{"formula": "Fe9Sn", "sg": "P-1, #2", "xc": "r²SCAN", "net magnetic moment μ [μ_B/atom]": 2.34}
{"formula": "GaTiN", "sg": "P3m1, #156", "xc": "r²SCAN", "mean atomic volume [A^3/atom]": 11.9}
{"formula": "ZrNb2O5", "sg": "P21/c, #14", "xc": "r²SCAN", "ρ [g/cm³]": 6.55, "decomposition energy (negative if stable) [meV atom⁻¹]": 31, "cohesive energy of the solid [eV/atom]": 7.09, "Fermi-level density of states [per eV per atom]": 0.12}
{"formula": "LaTiAs2", "sg": "C2/m, #12", "xc": "r2SCAN+rVV10", "ρ [g/cm³]": 6.09, "decomposition energy (negative if stable) [meV atom⁻¹]": 100, "cohesive energy of the solid [eV/atom]": 5.18, "Fermi-level density of states [per eV per atom]": 0.47}
{"formula": "CaSmNiFeO6", "sg": "Pc, #7", "xc": "HSE06", "mean atomic volume [A^3/atom]": 10.8}
{"formula": "ZrSi6", "sg": "Cmcm, #63", "xc": "r²SCAN", "mean atomic volume [A^3/atom]": 18.8}
{"formula": "Ra2BaIrO6", "sg": "R-3, #148", "xc": "r²SCAN", "formation energy per atom [eV/atom]": -2.19}
{"formula": "Ni2MoO6", "sg": "P1, #1", "xc": "r2SCAN+U", "mean atomic volume [A^3/atom]": 12.3}
{"formula": "Ba2NiPdO5", "sg": "P21/c, #14", "xc": "r2SCAN+U", "mean atomic volume [A^3/atom]": 15.7}
{"formula": "Sr3As2 (tristrontium diarsenide)", "sg": "R-3c, #167", "case": "NM calculation", "xc": "r²SCAN", "formation energy per atom [eV/atom]": -1.31, "measured": "Sr3As2 (phase not stated): formation enthalpy = -147.3 kcal/mol (298 K)"}
{"formula": "NaWSi2", "sg": "Cmcm", "xc": "r²SCAN", "remark": "the magnetic order is undecided", "net magnetic moment μ [μ_B/atom]": 0.02}
{"formula": "LaIn3O6", "sg": "Pmc21, #26", "xc": "r²SCAN", "ρ [g/cm³]": 7.22, "decomposition energy (negative if stable) [meV atom⁻¹]": 72, "cohesive energy of the solid [eV/atom]": 5.07}
{"formula": "Al2IrO5", "sg": "C2/m, #12", "xc": "r²SCAN", "formation energy per atom [eV/atom]": -2.29}
{"formula": "CuMg2InTe4", "sg": "I-42m, #121", "xc": "r²SCAN", "modulus of elasticity in shear [GPa]": 17, "elastic modulus [GPa]": 44}
{"formula": "K4BN2Cl", "sg": "P21/c, #14", "xc": "r²SCAN", "mean atomic volume [A^3/atom]": 23.7}
{"formula": "InMoO3", "sg": "C2/m, #12", "xc": "r2SCAN+rVV10", "formation energy per atom [eV/atom]": -1.84}